{"compound": "In-Ga-Zn oxide (amorphous, 1:4:1 metal atomic ratio)", "system": "O atom (bonded to 1 In, 1 Ga and 1 Zn; 2.81 Å from the defect) at interstitial H (charge +1; as a hydroxyl; nearest metals Ga at 2.4 Å, Ga at 2.6 Å, In at 2.6 Å, Zn at 2.8 Å and In at 3.3 Å)", "method": "r2SCAN", "remark": "such values missed their lab check; a learned potential made the glass; includes a lasting rearrangement of the glass", "¹⁷O C_Q [MHz]": 4.53, "quadrupole asymmetry parameter η": 0.25}